[GGA-PBEsol] TaMn₂Ga [Fm3̄m]: stiffness matrix element C12 = 178.4 GPa, stiffness matrix element C44 = 137.9 GPa, maximum local spin moment = 1.135 Bohr magnetons, Poisson's ratio (Hill) = 0.298, polycrystalline longitudinal sound velocity = 5.619 km s⁻¹, v_t (polycrystal) = 3.014 km s⁻¹
[MACE-MPA-0 (machine-learned potential)] Hf₂VRu [P4/mmm], on the lattice of Hf2TaRu: stiffness matrix element C44 = 46.24 GPa, Poisson's ratio (Hill) = 0.299, polycrystalline longitudinal sound velocity = 3.861 km s⁻¹, v_t (polycrystal) = 2.069 km s⁻¹, Θ_D (elastic) = 259.7 K
[HSE] PbS [Amm2], +0.5% biaxial strain in the (001) plane: longest Pb–X distance (X = first-shell neighbor) = 3.234 Å, out-of-plane strain normal to (001) = -0.320 %
[r²SCAN] SbAlB₂P₄ [P3m1]: formation energy from the elements = -0.05 eV atom⁻¹
[GGA-PBEsol] LaLuAl₂O₆ [P4/mmm], at 3 GPa (remark: doubtful): hole effective mass (harmonic mean over directions) = 0.839 m_e
[rev-vdW-DF2] Sn3Sb2Se6 [P-31m], +2.25% shear strain between [11-20] and [0001]: density of states within about 0.4 eV of the Fermi energy = 0.161 states/eV per atom
[SevenNet-l3i5 (machine-learned potential)] Rh3Co [Pm-3m], +0.75% uniaxial strain along [110]: volume per atom = 13.4 Å³/atom
[GGA-PBEsol] NiAg₇ [Fm3̄m]: formation energy from the elements = 0.10 eV atom⁻¹
[r²SCAN] Nb₁₁W [Immm], +0.75% uniaxial strain along [010]: longest W–X distance (X = first-shell neighbor) = 2.817 Å, mean transverse strain ε_trans = -0.334 %
[HSE] W₂CoNi₂Si₄ [P3m1]: volume per atom = 13.8 Å³/atom
[HSE06+D3] C6Br6 [P21/c]: computed direct band gap = 3.675 eV, hole effective mass (harmonic mean over directions) = 2.268 m_e
[DFT-LDA] C₂₈H₃₀O₂S₂ [P1̄], at 3 GPa: computed E_g = 0.36 eV
[r²SCAN] AgCuCdSiTe₄ [I4̄], +1.6% biaxial strain in the (001) plane, other dimensions held: strain energy = 4.803 meV/atom, average in-plane stress (σ_xx + σ_yy)/2 (tensile > 0) = 1.603 GPa
[HSE] CaIrGeSn [Cmc21], at 2 GPa: volume per atom = 19.9 Å³/atom
[HSE06+D3(BJ)] Ag₂IrI₆ [R3̄]: formation energy from the elements = -0.51 eV atom⁻¹
[SOGGA] C20H16Br4FeS8Se8 [P-1], +0.5% uniaxial strain along [010]: density of states within about 0.4 eV of the Fermi energy = 0.128 states/eV per atom, spin polarisation in the vicinity of the Fermi level = -43.60 %, maximum local spin moment = 3.610 Bohr magnetons